[LAK on r²SCAN geometries] Ga2O3 in the amorphous state, O atom (bonded to 3 Ga at 1.86 to 1.90 Å) (the 4th highest in coupling of 4 such), quenched, defect-free, sample ID 7 (remark: such values missed their lab check; a learned potential made the glass): C_Q(¹⁷O) = 5.05 MHz
[r²SCAN+rVV10//rev-vdW-DF2] the reaction HCOOH* → HCOO* + H* on Ir(100) (remark: the same calculation in rev-vdW-DF2 missed its lab check): transition-state energy relative to the adsorbed reactant = 0.35 eV, transition-state energy referenced to the vapour-phase reactant = -0.70 eV
[HSE06 on r²SCAN geometries] GaAs (F-43m), Sb on As's site at the As core of the perfect 60° dislocation, Burgers vector 1/2⟨110⟩, line along ⟨110⟩, glide plane (111), core structure: glide set, with a 5/7 ring and a single period, one defect per 16.0 Å of line (remark: the same calculation in r2SCAN missed its lab check in Si): binding energy to the dislocation (positive = attractive) at a Fermi level 0.17 eV above the VBM = 0.87 eV, binding energy to the dislocation (positive = attractive) at a Fermi level 1.08 eV above the VBM = 0.38 eV
[HSE06 ΔSCF] monoclinic HfO2(001) film on an amorphous SiO2 substrate, Si atom (bonded to 1 H at 1.48 Å and 4 O at 1.67 to 1.76 Å; bonded to the added H; 4.7 Å into the amorphous SiO2 from the interface) at interstitial H (charge -1; 4.7 Å into the amorphous SiO2 from the interface) in a stack (remark: atoms' shifts narrowly missed their lab check; one small model of the interface; the frozen core made Si's shifts 12% too large in test molecules): ΔE_B(Si 2p) referenced to the average line position inside the a-SiO2 layer without the defect = -2.51 eV
[r2SCAN] amorphous indium gallium zinc oxide with an atomic ratio of In:Ga:Zn = 1:2:1, Zn atom (bonded to 4 O; 3.20 Å from the defect) at an O vacancy holding one H (charge +1; as H on metal; the missing O was bonded to 2 Ga and 1 Zn; nearest metals Ga at 1.7 Å, Zn at 2.2 Å, Ga at 2.9 Å, Ga at 3.0 Å and Zn at 3.3 Å) (remark: such values missed their lab check; a learned potential made the glass; includes a lasting rearrangement of the glass): ⁶⁷Zn C_Q = -29.0 MHz, asymmetry parameter of the nuclear quadrupole interaction = 0.44
[r²SCAN ΔSCF on r²SCAN+rVV10 geometries] TiN(111), with a full layer of NH in the places of the next N, I atom (bonded to Hf; accepting an H bond from N; one of 4 alike) of intact adsorbed HfI4, coverage 1.08 per nm² (remark: not checked against measurements; an idealized termination): ΔBE(I 3d5/2) vs. I bonded to Hf in HfI4(g) (adsorbate-free surface work function Φ added) = -5.27 eV, I 3d5/2 BE shift, initial-state part (adsorbate-free surface WF added, reference: I bonded to Hf in gas-phase HfI4) = -3.59 eV, I 3d5/2 BE shift due to final-state effects, referenced to I bound to Hf in HfI4 vapor (WF of the adsorbate-free surface added to the BE) = -1.68 eV
[r²SCAN ΔSCF on r²SCAN+rVV10 geometries] clean α-Al2O3(0001), surface Al atom (bonded to 4 O, and to Cl of the adsorbate; 0.8 Å above the adsorbate-free surface's top heavy atom) beside reacted WOCl4 (split into Cl2OW (on Al and O) and 2 × Cl (on Al)), surface concentration Γ = 0.73 nm⁻² (remark: its lab check passed, but had no case like this; other products may be lower): Al 2p3/2 chemical shift referenced to the substrate's own Al 2p3/2 line = 0.09 eV, initial-state contribution to the Al 2p3/2 core-level shift relative to the substrate peak = -0.10 eV, ΔBE_final(Al 2p3/2) vs. substrate peak = 0.19 eV
[DD-r²SCAN] monoclinic HfO2 (P21/c), In on Hf's site next to interstitial Li, in its lowest form at each charge (remark: not checked against measurements): charge-state +1 relaxation volume, Fermi level pinned to the valence band edge = 6.1 Å³, relaxation volume (charge state +1, electron reservoir at the CBM) = 7.3 Å³
[r2SCAN] C-type Sc2O3, Re-for-Sc substitution (Re_Sc), Wyckoff 8a site, 6-fold coordinated by O, mean neighbour distance 2.12 Å (remark: the spin is unsure): N_unpaired (q = +4) = 0.0, N_unpaired (q = +3) = 1, N_unpaired (q = +2) = 2, N_unpaired (q = +1) = 3, N_unpaired (q = 0) = 2, N_unpaired (q = -1) = 1
[G0W0 from r²SCAN + r²SCAN+rVV10 relaxation energies] Bi3SbTe6 (No. 166), C interstitial defect (C_i), atomically ordered alloy (remark: a lower state may be missing; spin-orbit coupling matters here, and is left out; a charge may not be stable; not converged with the cell's size; not checked against measurements): (4+/+) thermodynamic transition level above the valence band edge = 0.16 eV
[DD-RSH-CAM] α-Bi2Se3, Sn-for-Se substitution (Sn_Se), 6c site, 3-fold coordinated by bismuth, average site–Bi distance 2.85 Å (remark: this charge state isn't settled): closest tin–bismuth distance, charge state -1 = 3.03 Å, Sn dopant offset from the lattice site at q = -1 = 0.58 Å
[r²SCAN on HSE06 geometries] zinc blende GaP, N–H defect pair (N_P–H_i), charge 0, spin 1/2, about C3v symmetry, nucleus: N with 1 H at 1.04 Å and 3 Ga at 2.03 Å, part of the defect, 3.16 Å from the atom with the most spin: ¹⁴N nuclear quadrupole coupling constant = 0.03 MHz, Voronoi spin population of the atom = 0.088 electrons
[CCSD(T)//ωB97X-D3(BJ)] AlH(NiPr2) → AlH + NiPr2 (gas phase) (remark: not checked against measurements): bond dissociation energy (BDE) at 0 K = 2.43 eV
[r²SCAN+rVV10] isolated Hf atom adsorbed at the B-type ledge of Cu(111) (triangular microfacet geometry) (remark: this method missed its lab check on barriers; the adatom is metastable, as it's lower once it enters or rearranges the surface): upper-terrace diffusion barrier (hopping) = 0.057 eV, barrier to adatom hopping along the ascending step edge, on the lower terrace side = 0.214 eV, descent saddle-point energy for the hop mechanism, relative to the upper-edge adsorption site = 1.209 eV, additional step-edge barrier for hopping down, taken as descent saddle energy minus terrace saddle energy = 1.152 eV, E_a for step descent by exchange (initial state at the upper step edge) = 0.068 eV, Ehrlich–Schwoebel barrier for exchange (step-descent saddle energy minus terrace saddle energy) = 0.010 eV
[ωB97X-D3(BJ)] entrance-channel complex of the gas-phase Ta(CH3O)2Br3 + CH3OH → Ta(CH3O)3Br2 + HBr protolysis, in the singlet electronic state: d(H–Br) for the bond formed by the reaction = 2.50 Å, Mayer bond order of the new H–Br bond made by the reaction = 0.04
[r²SCAN on HSE06 geometries] InGaZnO4 (P2/m), W on In's site next to Zn on Ga's site, Ga and Zn ordered in rows, charge 0, spin 1, on the In site with 6 O at a mean 2.19 Å, about Cs symmetry, nucleus: Zn with 4 O at 1.97 to 2.07 Å, part of the defect, 3.62 Å from the atom with the most spin (remark: sensitive to the k-mesh; the isotropic part lacks core polarization): isotropic hyperfine coupling constant of ⁶⁷Zn = 2.00 MHz, ⁶⁷Zn anisotropic hyperfine constant b (A∥ = a + 2b) = 0.14 MHz
[RPBE on r²SCAN geometries] chlorine-terminated Si0.5Ge0.5 (100) in the 2×1 reconstruction with singly capped dimer atoms, one impact of a neutral 25 eV Kr atom, along the normal, straight-in line passing 0.53 Å from Cl (z = +2.0 Å) and 1.22 Å from Ge (z = 0), z from the top, slab at 0 K (remark: not checked against measurements; one trajectory, not a mean): ΔE from the pre-impact slab and free projectile to the relaxed slab and everything that left it, at rest = 5.12 eV
[a mean-field microkinetic model on RPBE//rev-vdW-DF2 (worse than guessing on published processes)] thermal ALD of CoSi2 with consecutive Co[MeNC(CH3)NMe]2, Si2Cl6 and H2 exposures on Co/Si-terminated CoSi2(110), doses: 10 Pa for 2 s then 100 Pa for 10 s then 100 Pa for 10 s, with 5 s purges, Me-amd: N,N'-dimethylacetamidinate (remark: this model missed its lab check; the model has no sink for the precursor's carbon, so any that stays limits growth; no growth of CoSi2; that may be false, as this functional puts deposition too far uphill): net Co deposition per ALD cycle at 100 °C = 0.00 atoms/nm², net Si deposition per ALD cycle at 100 °C = 0.00 atoms/nm², net Co deposition per ALD cycle at 200 °C = 0.00 atoms/nm², net Si deposition per ALD cycle at 200 °C = 0.00 atoms/nm², net Co deposition per ALD cycle at 300 °C = 0.00 atoms/nm², net Si deposition per ALD cycle at 300 °C = 0.00 atoms/nm²
[ωB97M-V/SMD//B3LYP-D4 with no outer waters] reaction [Ge(HPO4)(OH)4]²⁻ + H3PO4 ⇌ [Ge(HPO4)(H2PO4)(OH)3(H2O)]²⁻ in aqueous solution, ligand, in any protonation state: phosphate (remark: not checked against measurements, and ωB97M-V/SMD's mean absolute error on binding constants is 9.3 log units): log_10 K (25 °C) = 6.8, ΔG°_rxn(25 °C) = -38.7 kJ mol⁻¹
[PBEsol] Ca-doped wurtzite ZnO with Ca on 8.33% of cation sites, (0001) thin film, in-plane biaxial strain -1%, one Zn44Ca4O48 quasirandom supercell, homogeneous ferroelectric switching along the path through the planar h-BN-like configuration (remark: the same calculation in r2SCAN+rVV10 missed its lab check; real films switch at far lower fields): intrinsic coercive field from the maximum slope of the switching path, forward = 31.4 MV/cm, E_c,int from the path's maximum slope, backward direction = 31.5 MV/cm
[r2SCAN] C on O's site with added F near the interface of amorphous SiO2 on amorphous InGaZnO4, 4.0 Å into the amorphous InGaZnO4 from interface 1 (remark: one site in one model; includes a wider rearrangement of the stack; an unsure charge correction; not checked against measurements): binding energy (positive if bound) relative to interstitial F 5.1 Å into the amorphous InGaZnO4, Fermi level at the VBM of amorphous InGaZnO4 = 1.48 eV, binding energy (positive if bound) relative to interstitial F 5.1 Å into the amorphous InGaZnO4, Fermi level at mid-gap of amorphous InGaZnO4 = 1.48 eV, fluorine binding energy with respect to interstitial F 5.1 Å into amorphous InGaZnO4 (positive = bound), Fermi level at the conduction-band minimum of amorphous InGaZnO4 = 1.29 eV
[r²SCAN on r²SCAN+rVV10 geometries] F-doped 2H-WSe2 (P63/mmc) with 1% of Se sites substituted (3.2×10²⁰ cm⁻³), bulk layered crystal, periodic neutral dopants, undoped r2SCAN+rVV10 lattice, site symmetry m, no SOC (remark: not checked against measurements; another form is close in energy, and other methods may prefer it): VBM shift upon doping, with host-core alignment = -0.001 eV, valence-band-edge spectral weight after doping = 99 %, VBM weight on F = 0.1 %, VBM spin splitting (minority − majority) = 0.008 eV, CBM shift upon doping, with host-core alignment = 0.002 eV, spectral weight P_Km(k) of the conduction band edge state = 94 %
[PBEsol ΔSCF on r²SCAN geometries] C (No. 227), B–Ge defect pair (B_C–Ge_C), charge +1, atom: C with 1 B at 1.53 Å and 3 C at 1.53 to 1.60 Å, 1.5 Å from the defect (remark: such values missed their lab check; one k-point can split like atoms by about 0.3 eV; less sure, as charge may have moved towards the hole): E_B(C 1s) − E_B(C 1s, perfect crystal) = 0.33 eV
[r²SCAN+rVV10] TiO2(101) (anatase, clean surface), surface O atom (bonded to 3 Ti, and to Zr of the adsorbate; 0.8 Å below the adsorbate-free surface's top heavy atom) beside intact adsorbed ZrCl4, surface concentration Γ = 0.86 nm⁻²: smallest bond length d(O–Ti) = 1.96 Å, longest O–Ti bond length = 2.04 Å, O(surface)-Zr(adsorbate) bond distance = 2.79 Å
[HSE06] wurtzite AlN (P63mc), B on Al's site next to interstitial N, charge 0, spin 1/2, about Cs symmetry, nucleus: Al with 4 N at 1.86 to 1.88 Å, 2.93 Å from the atom with the most spin (remark: the isotropic part lacks core polarization): aluminum-27 A-tensor principal value closest to zero = -9.29 MHz, aluminum-27 A-tensor principal value ranked second by magnitude = -10.8 MHz, largest-magnitude principal component of A(²⁷Al) = -10.8 MHz
[B3LYP-D4/C-PCM] the aqueous cleavage of the Si-O bond of Si(OH)3-OH by H3PO4 with H3O⁺, 3 further explicit waters, etchant at 1 mol/L, its parts already together, associative path (remark: this method missed its lab check): free energy difference at 25 °C between the two points that fix the ωB97M-V barrier (upper minus lower) = 42.8 kJ mol⁻¹
[HSE06 on r²SCAN geometries] amorphous indium gallium zinc oxide with an atomic ratio of In:Ga:Zn = 2:3:1, O atom (bonded to 2 In, 1 Ga and 1 Zn; 3.52 Å from the defect) at interstitial H (charge -1; as a hydroxyl; nearest metals Ga at 2.4 Å, Ga at 2.5 Å, In at 2.6 Å, Ga at 2.8 Å and In at 3.2 Å) (remark: such values missed their lab check; a learned potential made the glass; the structure isn't a minimum in HSE06; metals trap two of the electrons, and in HSE06 such forms are almost never as stable as charge +1): C_Q(¹⁷O) = 2.12 MHz
[ωB97X-D3(BJ)] gaseous Sc(OH)2Cl: permanent electric dipole moment (μ) = 3.71 D
[r2SCAN] Pt-Al compound PtAl (No. 198), suspended (100)-oriented film, 0.73 nm in thickness,, 6 atomic planes, top and bottom Al/Pt-terminated and truncated 0.92 Å above the next Al/Pt plane, ordered Cl adatoms on the top face at a coverage of 4.2 nm⁻², 300 K, in-plane transport along the better-conducting <100> axis, site-projected within atomic spheres: relative contribution of atomic layer 6 from the top (aluminum and platinum) to the ballistic conductance = 15.0 %
[r2SCAN] amorphous oxide of In and Zn in the atomic ratio 1:2, In atom (bonded to 5 O; 2.73 Å from the defect) at interstitial H (charge +1; as a hydroxyl; nearest metals Zn at 2.3 Å, In at 2.7 Å, Zn at 2.8 Å, In at 2.9 Å and Zn at 3.0 Å) (remark: such values missed their lab check, which had only other elements; a learned potential made the glass; includes a lasting rearrangement of the glass): ¹¹⁵In C_Q = 152 MHz, asymmetry parameter of the nuclear quadrupole interaction = 0.89
[ωB97M-V//ωB97X-D3(BJ)] gas-phase dissociation MnCp(CO)(OH2)⁻ (in loosely held pieces) → MnCp(OH2)⁻ (as loosely held pieces) + CO (remark: not checked against measurements; spin-contaminated; a ground state's spin is unsure): E_diss at 0 K = 0.54 eV
[r2SCAN] GaAlAs2 (P-4m2) doped with silicon to 6.8×10²⁰ cm⁻³ (3.12% of the arsenic sites), neutral dopants arranged periodically in an ordered alloy, fixed undoped r2SCAN cell, without spin-orbit interaction (remark: the same calculation in HSE06 missed its lab check): calculated ΔE_g (undoped host, same hole density, jellium background) = 0.013 eV, blue shift of the absorption edge of the undoped host at the same hole concentration in jellium = 0.275 eV, optical mass m_opt with the acceptors replaced by host atoms and jellium at the same hole count = 0.486 m₀, ħω_p (unscreened, undoped host with jellium background, equal hole density) = 1.39 eV